First-principles data

* V12Cu3Ni [I4/mmm], on the lattice of Ti12Cu3Ni: r²SCAN+rVV10 N(E) within ~0.4 eV of EF 1.561 states/eV per atom
* RaCrS2 [P4/nmm], spins alternating (110) planes: GGA-PBEsol total magnetic moment per atom 0.00 μB/atom
* Y2Cu4Bi5 [#139]: LDA (remark: doubtful: it includes the strain energy of another functional's geometry) E_form -0.21 eV per atom
* BaCaMg4As4 [#65]: GGA-PBEsol (remark: doubtful: the gap is so narrow that the bands may be inverted) CBM effective mass 0.26 m₀